Computed values

crystal; case; functional; remark; formation energy [eV/atom]
ZrSn2Se6; freestanding sheet; GGA-PBE; doubtful: it includes the strain energy of another functional's geometry; -0.6